Simulation summary

With r²SCAN+rVV10, we obtain for the short-circuited Mo(110)/Pca2_1-Hf0.5Zr0.5O2(001)/Mo(110) heterostructure (abrupt-interface single-domain slab with 8 cation planes, ordered cation arrangement, film lattice imposed in plane on bcc Mo, zero of polarization at cubic fluorite, 1/6 O inserted at the top interface per topmost cation, P toward the bottom electrode) (remark: not checked against measurements; includes any change in the interface's reconstruction) a ΔE vs. stoichiometric interface (ref. O2, 0 K, no correction) of -4.23 eV per O added. Calculations on the TiN/o-Hf0.5Zr0.5O2/TiN stack in short circuit ((001)-oriented Pca2_1 film, Ti-terminated (111) electrodes) (t = 8 cation layers, ordered alloy, B1 TiN strain-matched to the film, abrupt monodomain model, P = 0 for cubic fluorite, 1/2 excess O per outermost cation at the top interface, P pointing from top to bottom) with r²SCAN+rVV10 (remark: not checked against measurements; the film became distorted at an interface; the reference film became distorted at an interface; includes any change in the interface's reconstruction) yield a ΔE vs. stoichiometric interface (ref. O2, 0 K, no correction) of -5.72 eV per O added. Calculations on a shorted capacitor of polar (Pca21) Hf0.5Zr0.5O2 (001) between W(110) electrodes (8 cation planes thick, ordered alloy, bcc W strained to fit the film, abrupt single-domain model, polarization counted from cubic fluorite, with 1/2 O added for each outermost cation at its top interface, polarized toward the top interface) with r²SCAN+rVV10 (remark: not checked against measurements; includes any change in the interface's reconstruction) yield a ΔE vs. stoichiometric interface (ref. O2, 0 K, no correction) of -4.29 eV per O added.